Calculated properties

Calculations on the He–vacancy complex in W [No. 229] (He at a site neighboring 14 W) with r2SCAN meta-GGA (remark: not checked against measurements) yield a binding energy of interstitial He to the vacancy (positive if they attract, without zero-point energy) of 4.82 eV and a binding energy of interstitial He to the vacancy (positive if they attract, with zero-point energy) of 4.82 eV. Calculations on gaseous NCl3 (name: nitrogen trichloride) with ωB97M-V//ωB97X-D3(BJ) yield a vertical ionization energy of 10.36 eV. Calculations on the gas-phase reaction NiI2 + H2 → NiHI + HI with PBE0-D3(BJ) (remark: not checked against measurements) yield a reaction enthalpy at 298 K of 156.3 kJ/mol and a reaction entropy at 298 K and 1 bar of 45 J/(mol K). Calculations on the (C_{O}–S_{O}) defect complex in quartz (SiO2) [No. 154] (net charge 0 e) with r2SCAN meta-GGA (remark: such values missed their lab check) yield an initial-state O 1s binding-energy shift from the perfect crystal (one atom 2.7 Å from the defect's centre, the lower in value of 2 sorts there) of -0.23 eV, an initial-state O 1s binding-energy shift from the perfect crystal (one atom 2.7 Å from the defect's centre, the higher in value of 2 sorts there) of 0.06 eV, an initial-state O 1s binding-energy shift from the perfect crystal (one atom 2.9 Å from the defect's centre) of -0.39 eV, an initial-state O 1s binding-energy shift from the perfect crystal (one atom 3.0 Å from the defect's centre) of -0.36 eV, an initial-state O 1s binding-energy shift from the perfect crystal (one atom 3.1 Å from the defect's centre) of -0.26 eV and an initial-state O 1s binding-energy shift from the perfect crystal (one atom 3.2 Å from the defect's centre) of -0.13 eV. With r2SCAN-D4//ωB97X-D3(BJ), we obtain for the gas-phase dissociative electron attachment e⁻ + GaMeCl → GaCl + CH3⁻ (remark: not checked against measurements) a thermochemical threshold energy at 0 K of 1.00 eV. Calculations on Ni on Hf's site in monoclinic HfO2 [P21/c] (net spin 2 μB at charge 0 and 1 μB at charge -1) with r2SCAN meta-GGA (remark: the spin is unsure; the host also self-traps holes; from an extrapolated curve; such barriers missed their lab check, and real ones can be far lower) yield a classical capture barrier from the configuration-coordinate curves (hole capture at charge -1) of 0.07 eV and a Marcus capture barrier (hole capture at charge -1) of 0.10 eV. Calculations on AlN, layered hexagonal structure, planar layers (constrained) (on a wurtzite-phase (0001) template at +3% epitaxial strain) with RPA@r2SCAN on r2SCAN+rVV10 geometries (remark: not checked against measurements) yield an energy relative to the wurtzite film of 219.0 meV per formula unit. With a collision-limit estimate on ωB97M(2)//PBE0-D3(BJ), we obtain for the gas-phase reaction YCp2(NiPr2) → YCp2 + NiPr2 (remark: not checked against measurements) a log10 of an upper bound on the high-pressure rate constant in s⁻¹ (200 °C) of -18.3, a log10 of an upper bound on the high-pressure rate constant in s⁻¹ (300 °C) of -11.4 and a log10 of an upper bound on the high-pressure rate constant in s⁻¹ (400 °C) of -6.6. With ωB97M-V//PBE0-D3(BJ), we obtain for the gas-phase reaction NiHCl → Ni + HCl (remark: not checked against measurements; a ground state's spin is unsure; the program warned about an electronic state) a reaction enthalpy at 298 K of 170.0 kJ/mol, a Gibbs energy of reaction at 298 K and 1 bar of 142 kJ/mol, a Gibbs energy of reaction at 500 K and 1 bar of 122 kJ/mol and a Gibbs energy of reaction at 700 K and 1 bar of 103 kJ/mol. Calculations on m-phase Hf0.5Zr0.5O2 (P21/c) with a tellurium content of 3.12% of all cations (fully relaxed, single Zr16Hf15TeO64 SQS) with r2SCAN+rVV10 (remark: not checked against measurements) yield an energy relative to the polar Pca21 phase of -39.4 meV per formula unit. Calculations on the reaction TiHF(g) + e⁻ → TiH⁺(g) + F(g) + 2e⁻ with B2GP-PLYP-D3(BJ)//ωB97X-D3(BJ) (remark: not checked against measurements) yield a thermochemical threshold energy at 0 K of 12.88 eV. Calculations on the reaction Ru(tmm)(CO)3 → Ru(tmm)(CO)2* + CO (Ru(tmm)(CO)3 = tricarbonyl(trimethylenemethane)ruthenium) at a full inhibitor layer of bis(dimethylamino)dimethylsilane (bound by SiMe2(NMe2)2 + H* → SiC4H12N* + C2H7N; 1.8 per nm²) on amorphous Al2O3 surface with an OH density of 7.2 nm⁻² (slab cell with a surface area of 1.11 nm²) with r2SCAN+rVV10 (remark: not checked against measurements; one patch of a glass that a learned potential made; the slab has a lower form) yield a reaction energy (from the separated reactants to the adsorbed products) of 1.36 eV and a reaction energy (from the separated reactants to the separated products) of 1.56 eV. Calculations on 2H-phase MoS2 (P63/mmc) with 12.5% substitution of Nb for Mo (dopant density 2.3×10²¹ cm⁻³) (ordered uncharged dopants in a bulk layered crystal, r2SCAN+rVV10-optimized lattice of the undoped material, spin-orbit effects ignored) with LAK on r2SCAN+rVV10 geometries (remark: the same calculation in HSE06 missed its lab check) yield a theoretical change in the band gap (undoped host with as many holes in jellium) of 0.011 eV, an optical effective mass (undoped host with as many holes in jellium) of 0.978 m_e and a unscreened plasma energy (undoped host with as many holes in jellium) of 1.80 eV. Calculations on a normal near-interface C-C bond in model 4 of the polar-face SiO2/4H-SiC stack (1.1 Å into the 4H-SiC from interface 1, the Si face, (0001), of 4H-SiC against SiO2, at a site bonded to 1 C + 3 Si) with HSE06 hybrid DFT (remark: one site in one model) yield a net spin moment (charge state -1) of 1 μB, a shortest distance across the vacancy, C-C (charge state -1) of 2.59 Å and a largest Hirshfeld spin of one atom, on C (charge state -1) of 0.48 μB. With r2SCAN+rVV10 + transition-state theory with a kT/h prefactor, we obtain for O vacancy near the amorphous La2O3/amorphous SiO2 interface (1.8 Å into the amorphous La2O3 from interface 1, total charge 0, reaction: the O vacancy + H2 → 2 H on its cations) (remark: one path at one site in one model; a lower spin state wasn't relaxed; not checked against measurements) a log10 of the zero-point-corrected forward rate per second (at 125 °C) of 10.8 and a log10 of the zero-point-corrected forward rate per second (at 400 °C) of 11.9. Calculations on a freestanding (110) thin film (t = 1.9 nm) of AlRu [No. 221] (9-atomic-layer slab, ordered N adsorption on the top side at a coverage of 7.9 × 10¹⁴ atoms/cm²) with r2SCAN meta-GGA yield a relaxed interlayer spacing (layers 1 and 2 from the top) of 2.159 Å, a relaxed interlayer spacing (layers 2 and 3 from the top) of 2.099 Å and a relaxed interlayer spacing (layers 3 and 4 from the top) of 2.115 Å.